Calculated properties

tetragonal CaMg5Y4 (P4/mmm), neutral Va_{Y} center (8-fold site), supercell of 40 atoms
functional: r²SCAN+D3(BJ)
density of states within about 0.4 eV of the Fermi level: 0.939 states/eV per atom

BaGaGeH (P3m1), (11-20) surface, 8.6 Å film
functional: DFT (LDA)
electron affinity: 3.0 eV

trigonal TaSn4S7Se3 (P3m1)
functional: HSE06+D3(BJ)
density of states within about 0.4 eV of the Fermi level: 0.122 states/eV per atom

monoclinic Mg2ZrTiO6 (P21/c)
functional: DFT-PBEsol
mean electronic relative permittivity: 5.323
long-wavelength refractive index (mean over directions): 2.307

Sr3TiAl2O9 (P-3m1), neutral Sr vacancy (site 2 of 2), 45-atom cell
functional: DFT-PBEsol
density of states within about 0.4 eV of the Fermi level: 0.686 states/eV per atom

cubic Ni3RhAl8 (Pm-3m)
functional: DFT-HSE06
calculated band gap: 0.0 eV

(100)-oriented tetragonal SrMnGe surface (P4/nmm), slab thickness = 9.9 Å
functional: DFT-r2SCAN
remark: doubtful: it includes the strain energy of another functional's geometry
surface energy: 1.0 J/m²

orthorhombic TiW2NbO8 (Pmmm), neutral Va_{W} center (site 1 of 2), supercell of 36 atoms
functional: DFT-r2SCAN
mean outward shift of the defect site's first shell of neighbours: 0.158 Å
largest shift of a host atom: 0.196 Å

Ca3IrAl3Si2, (10-10) surface slab, ≈12-Å-thick layer with the outermost Ca substituted by Ba, indices in the ordered crystal's lattice basis
functional: BLYP
work function: 1.1 eV

(100)-oriented monoclinic Mn2Ni4Zn3 surface (C2/m), slab thickness = 11.2 Å
functional: DFT-HSE06
work function: 3.8 eV

(100)-oriented orthorhombic AgCu6 surface (Immm), slab thickness = 5.3 Å
functional: DFT-r2SCAN
mean distance to the nearest neighbour: 2.462 Å
distance between the film's outermost nuclei: 4.046 Å
shortest distance between two atoms: 2.411 Å

tetragonal MgTl2ZnF6 (P4/mmm)
functional: DFT-PBEsol
mean electronic relative permittivity: 3.389
long-wavelength refractive index (mean over directions): 1.841

tetragonal YAu2Al4Si (P4/nmm), neutral Au_{Si} center, vs. pure elements, 32 atoms/cell
functional: DFT-r2SCAN
defect formation energy: -0.4 eV

CsHSe, (100) film, about 10 Å thick (on the ordered crystal's own axes), with Na for the outermost Cs
functional: DFT-PBEsol
height between the outermost atoms: 6.218 Å
distance from a replaced site to the nearest atom of the rest of the film: 2.823 Å

trigonal CoGa2Al6 (P31m), neutral Al_{Ga} center, vs. pure elements, 54 atoms/cell
functional: rev-vdW-DF2
remark: doubtful: it includes the strain energy of another functional's geometry
defect formation energy: 0.2 eV

Ga2AlAs3 (P31m), (10-10) surface, 12.0 Å film
functional: DFT-r2SCAN
electron affinity: 3.9 eV